Simulation summary

TaMo4Si3 (space group C2/c), neutral Mo-on-Ta antisite, 32-atom cell by r2SCAN -> average outward breathing displacement of the defect's nearest neighbours -0.042 Å, displacement d$_{max}$ of the most displaced host atom 0.061 Å
(10$\bar{1}$0) trigonal Au2 Cu1 Ni3 Sn6 surface (space group P$\bar{3}$m1, #164), 10.6 Å film by SG4 -> electronic DOS in a window of about ±0.2 eV centered on the Fermi energy 0.543 states/eV per atom
Ag3 F7 Mn1, (010) surface slab, about 11 Å thick (on the ordered crystal's own axes), with Na for the outermost Ag by vdW-DF2 -> ionization potential 5.8 eV
tetragonal Ca2 Cu1 N2 (space group I4/mmm, #139), neutral native Cu interstitial ($\mathrm{Cu_{i}}$), 25-atom cell by LDA -> electronic DOS in a window of about ±0.4 eV centered on the Fermi energy 0.551 states/eV per atom
(1 0 0) tetragonal Al2 As1 Ga1 Sb2 surface (space group I$\bar{4}$m2, #119), 6.4 Å film by HSE06 -> ionization potential 5.2 eV
orthorhombic cadmium diphosphide, Li incorporated on the Cd sublattice (LiCd), 1 in 8 by HSE06 (remark: doubtful: it includes the strain energy of another functional's geometry) -> substitutional energy 0.5 eV
tetragonal In2 Nb1 Ta5 (space group I4/mmm, #139) by r2SCAN -> density 13.59 g/cm^3, mean nearest-neighbor separation 2.868 Å, lattice parameter a 4.857 Å, unit cell dimension c 12.71 Å, average distance from Ta to its 9 nearest neighbors 2.899 Å, average distance from Nb to its 9 nearest neighbors 2.871 Å
cubic manganese aluminum (space group Pm$\bar{3}$m, #221), Fe incorporated on the Mn sublattice (FeMn), 1 in 16 by HSE06 -> electronic DOS in a window of about ±0.4 eV centered on the Fermi energy 0.302 states/eV per atom, spin polarisation near the Fermi level -51.55 %, net spin magnetization integrated over the cell 58.03 μ_B, largest local spin magnetic moment μ$_{spin}$ 4.004 μ_B
monoclinic Al1 Pd2 Pt1 (space group C2/m, #12) by HSE06 -> electronic DOS in a window of about ±0.4 eV centered on the Fermi energy 0.540 states/eV per atom
fergusonite yttrium orthoniobate, Ru incorporated on the Nb sublattice (RuNb), 1 in 4 by AK13 -> net spin magnetization integrated over the cell 1 μ_B, largest local spin magnetic moment μ$_{spin}$ 0.665 μ_B
(0 0 1) orthorhombic Ge6 Mo1 V2 surface (space group C222, #21), 13.2 Å film by r2SCAN -> magnetization M 0.3 μB/atom
monoclinic Co2 Mn1 Ni9 Pd3 (space group Cm, #8) by PET-OMat-S (machine-learned potential) -> ΔH$_f$ 0.0 eV atom⁻¹
WC-type NbN (space group P-6m2) by r2SCAN+SOC -> electronic DOS in a window of about ±0.4 eV centered on the Fermi energy 0.121 states/eV per atom
hexagonal As1 Sc2 Se1 (space group P6$_3$/mmc, #194) by r2SCAN -> lattice parameter a 3.839 Å, unit cell dimension c 12.92 Å
orthorhombic Ca1 Rh1 Zn2 (space group Cmcm, #63) by PET-OMat-S (machine-learned potential) -> ΔH$_f$ -0.4 eV atom⁻¹
orthorhombic Al3 Ca2 Ga5 (space group C222, #21) by HISS -> computed E$_{gap}$ 0.0 eV
(10$\bar{1}$0) hexagonal As2 Ti6 Zn1 surface (space group P$\bar{6}$2m, #189), 5.9 Å film by HSE12s -> workfunction 3.8 eV
rhombohedral Ba1 Pt3 (space group R$\bar{3}$m, #166), Sr incorporated on the Ba sublattice (SrBa), 1 in 8 by BEEF-vdW (remark: doubtful: it includes the strain energy of another functional's geometry) -> substitutional energy 0.2 eV
Al3 Au2 Ni1 Sc2 Zr1, (010) surface slab, about 12 Å thick ({10-10} on the underlying hexagonal axes), with Ag for the outermost Au by LDA -> electronic DOS in a window of about ±0.2 eV centered on the Fermi energy 0.768 states/eV per atom
monoclinic Be2 Cd2 S7 Zn3 (space group Cm, #8), neutral S-site vacancy (VS) (next to 1 Be, 1 Cd and 2 Zn), 42-atom cell by RS-DDH -> computed largest E$_g$ near the Fermi energy 3.291 eV, computed energy gap between occupied and unoccupied states 3.291 eV
A15 V3Ge (space group Pm-3n), Si substituting for V, 1 in 24 by r2SCAN-L (remark: doubtful: it includes the strain energy of another functional's geometry) -> substitutional energy 0.2 eV
(0 0 1) monoclinic Ga1 Ge2 Na5 surface (space group P2$_1$/m, #11), 8.1 Å film by HSE06 -> CBM depth below vacuum 2.2 eV
Cs2Ca2PAs (space group P4mm), Ag substituting for Ca, 1 in 8 by r2SCAN -> substitutional energy 3.0 eV
Na2PbMnCl6 (space group R3), Au substituting for Mn, 1 in 4 by PBEsol (remark: doubtful: the moment doesn't fit the electron count, so bands are partly filled on this k-mesh) -> net spin magnetization integrated over the cell 14.64 μ_B, largest local spin magnetic moment μ$_{spin}$ 4.366 μ_B
tetragonal C1 Ge4 Sn1 (space group I$\bar{4}$m2, #119) by r2SCAN -> lattice parameter a 3.845 Å, unit cell dimension c 16.73 Å, density 5.657 g/cm^3, mean nearest-neighbor separation 2.323 Å, shortest distance between non-H atoms 2.187 Å
pyrite-type FeTe2 (space group Pa-3), (001) surface, 15.4 Å film by HSE06 (remark: doubtful: this k-mesh is coarse for a metal) -> ionization potential 5.6 eV
monoclinic Hf3 Pt1 S4 Te4 (space group P2/m, #10) by rVV10 -> bulk modulus B$_0$ 27 GPa
(1 1 0) tetragonal Nb1 Ta1 W2 surface (space group P4/mmm, #123), 6.8 Å film by PET-OMAD-S (machine-learned potential) -> surface energy 3.0 J m⁻²
BeOsSi (space group I4mm) by TPSS -> harmonic mean of the directional hole effective masses 0.306 mₑ
monoclinic Ba1 O5 Sr1 Y2 (space group Cm, #8) by r2SCAN -> shear modulus (VRH average) 47.11 GPa, Hill Young's modulus E$_H$ 123.8 GPa, excess enthalpy over a mechanical mixture of C2/m Ba$_2$Y$_2$O$_5$ and C2/m Sr$_2$Y$_2$O$_5$ 7.296 meV atom⁻¹, Poisson's ratio from the Hill-averaged bulk and shear moduli 0.314, longitudinal sound speed in the polycrystalline material 5.717 km s⁻¹, transverse sound velocity v$_t$ of the polycrystalline aggregate 2.979 km s⁻¹
orthorhombic Cd6 S1 Te5 (space group C222, #21), Se incorporated on the Te sublattice (SeTe) (site 1 of 3), 1 in 20 by r2SCAN -> lattice parameter a 6.429 Å, b-axis length 19.25 Å, unit cell dimension c 6.426 Å, mean dopant-site bond length (CN = 4) 2.688 Å, change in average atomic volume -0.796 %
tetragonal In2 Ir1 Rh1 (space group P4/mmm, #123), neutral In-on-Rh antisite defect (InRh), 32-atom cell by PBEsol -> electronic DOS in a window of about ±0.4 eV centered on the Fermi energy 0.491 states/eV per atom